compound  space group  system  theory  remark  result  experiment
ZrP₂  P6/mmm  at the lattice parameters of ZrGa₂  hybrid DFT (HSE06)  -  computed band gap 0.0 eV  -
MoB3  R-3m  -  DFT-PBEsol  -  density of states within about 0.2 eV of the Fermi level 0.120 states/eV per atom; shear modulus (Hill average) 231.3 GPa; Young's modulus (Hill average) 545.2 GPa; elastic constant C11 618.7 GPa; elastic constant C12 110.1 GPa; elastic constant C13 166.4 GPa  -
HfZr₂TiO₈  I4̄2m  -  G0W0+BSE  -  binding energy of the lowest direct exciton 0.642 eV; energy of the lowest bright exciton 5.182 eV; refractive index at 589 nm with excitons 2.271  -
Cd₂Hg₃Te₅  R3m  ε_biax = -1% in the (0001) plane  N12  -  energy relative to the unstrained cell 1.825 meV/atom; mean in-plane stress, positive in tension -0.738 GPa  -
Nb₄C₂SeSTe₂  Cm  -  rev-vdW-DF2  doubtful: it includes the strain energy of another functional's geometry  energy of formation -0.8 eV/atom  -
Sr₂Y₂O₅  C2/m  at the lattice parameters of Sr₂Sc₂O₅  hybrid DFT (HSE06)  -  mean distance to the nearest neighbour 2.167 Å; mean distance from the Y site to its 5 nearest neighbours 2.151 Å  -
M'-LuTaO₄  P2/c  -  hybrid DFT (HSE06)  -  computed smallest direct gap 6.077 eV  -
2H-SiC  -  -1.6% [11̄00] uniaxial strain  DFT-PBEsol  -  lowest optical phonon at the zone centre (negative if imaginary) 251.4 cm⁻¹; mean lattice thermal conductivity at 300 K 528.1 W/(m K); lattice thermal conductivity across the c axis at 300 K 557.9 W/(m K); lattice thermal conductivity along the c axis at 300 K 468.7 W/(m K); mean lattice thermal conductivity at 300 K with a single isotope of each element 601.8 W/(m K)  unstrained SiC (4H, P63mc): thermal conductivity = 4.9 W/(cm K) (298 K, high purity); unstrained SiC (6H, P63mc): thermal conductivity = 4.9 W/(cm K), or 490 W/(m K) (in the basal plane, 298 K), thermal conductivity = 273 W/(m K) (single crystal, along c, 300 K, semi-insulating)
Cs5AgBr4  I4/mmm  -  DFT-PBEsol  -  hole mass (harmonic mean over directions) 0.595 m_e; shear modulus (Hill average) 5.08 GPa; Young's modulus (Hill average) 13.21 GPa; elastic constant C11 17.62 GPa; elastic constant C12 12.46 GPa  -
CaNi4SiP2  P4/mmm  -  PET-OMat-S (machine-learned potential)  without LO-TO splitting  top optical phonon 358 cm-1  -
Rh3AsP  I212121  +2.4% biaxial strain in the (100) plane, other dimensions held  rev-vdW-DF2  -  density of states within about 0.2 eV of the Fermi level 0.554 states/eV per atom  -
VNi₂Si₂  I4/mmm  -  DFT (r2SCAN)  without LO-TO splitting  top optical phonon 589 cm-1  -